{"formula": "AgPdAl2 (110)", "sg": "Fm-3m, cubic", "case": "8.9 Å film", "xc": "PBE", "density of states within about 0.2 eV of the Fermi energy [states/eV per atom]": 0.301}
{"formula": "TaMo3N4 (010)", "sg": "C2/m, monoclinic", "case": "4.3 Å film", "xc": "PBEsol", "density of states within about 0.2 eV of the Fermi energy [states/eV per atom]": 0.615}